Calculated properties

[r²SCAN] La2MgZn2 (P4/mbm), spin-unpolarized: enthalpy of formation = -0.25 eV per atom
[PBE] L10 CrPt: enthalpy of formation = -0.07 eV per atom